HSE06 predicts that Cu2AgSrSb2(10-10) (P-3m1, no. 164) (thickness t = 3.8 Å) (remark: doubtful) has a vacuum work function of 4.35 eV.
HISS predicts that a (101) film of Ta5W4Zn (about 13 Å thick ({510} on the underlying cubic axes)) has a vacuum work function of 3.96 eV.
r²SCAN gives BiAuPd2(110) (Fm-3m, no. 225) (thickness t = 7.0 Å) a vacuum work function of 4.57 eV.
HSEsol predicts that Sn2Nb(100) (I4/mmm, no. 139) (thickness t = 5.4 Å) has a vacuum work function of 4.52 eV.
r²SCAN predicts that the (100) surface of D022 VPd3 (I4/mmm) (3.8 Å film) (remark: not the ground state; doubtful) has a vacuum work function of 4.79 eV.
r2SCAN+rVV10 predicts that the (010) surface of Fe2GeO5 (Cmcm) (9.8 Å film) has a vacuum work function of 6.46 eV.
r²SCAN predicts that RuB(100) (Immm, no. 71) (thickness t = 8.7 Å) has a vacuum work function of 4.78 eV.
HSE06 predicts that GaAgMgCa(110) (F-43m, no. 216) (thickness t = 4.9 Å) has a vacuum work function of 3.05 eV.
rVV10 predicts that a sheet of TaZr3Se8 (C2/m, no. 12) (2L) has a vacuum work function of 5.20 eV.
LDA predicts that a (001) film of Al5Se8 (around 10 angstroms thick, outermost selenium swapped out for tellurium) has a vacuum work function of 5.55 eV.
r²SCAN gives neutral tin on the selenium site (Sn_Se) (site 7 of 8) in a sheet of SnTaZr2Se8 (cell size N_atoms = 36) (remark: doubtful) a vacuum work function of 4.99 eV.
HSE06 predicts that the (100) surface of LaAu2GaSi (P4/nmm) (6.5 Å film) (remark: doubtful) has a vacuum work function of 3.88 eV.